Task: estimate the DFT-r2SCAN result for Chevrel-phase YMo₆Se₈.
Answer: volume 20.6 A^3/atom

Q: What does DFT-r2SCAN give for Pd2HfO5 (P-1)?
A: The volume is 11.5 A^3/atom.